Crystal; Symmetry; Case; Method; Remark; Result
Al18Ta4WTi; Cmmm, no. 65; V_Ta^{0} center (site 2 of 2), 48 atoms per supercell, pure elements as reference; DFT-r2SCAN; doubtful: it includes the strain energy of another functional's geometry; E_form 1.91 eV
Heusler Ga2IrLi(110) slab; -; 8.5 Å thin film; DFT-PBEsol; -; γ_surf 1.15 J/m2